DFT results

With DFT-PBE, we obtain for a slab cut parallel to the (11-20) plane of TlPb (t_film ≈ 10 Å, surface ∥ parent {110}_cubic) a density of states within about 0.2 eV of the Fermi energy of 0.527 states/eV per atom. Calculations on a slab cut parallel to the (001) plane of CrB (roughly 7 Å in thickness, outermost Cr sites occupied by W) with DFT (r2SCAN) (remark: doubtful) yield a density of states within about 0.2 eV of the Fermi energy of 0.695 states/eV per atom.